DFT results

Compound; Space group; Functional; Result
C₁₈H₁₄F₄I₂N₂S₂; P1̄, #2; r2SCAN+rVV10; bulk elastic modulus 10 GPa
Sc₁₁Ag₄Al₉; Cmmm, #65; r2SCAN; "⟨q_Bader⟩(Sc) 1.39 e; ⟨q_Bader⟩(Ag) -1.69 e; ⟨q_Bader⟩(Al) -0.95 e"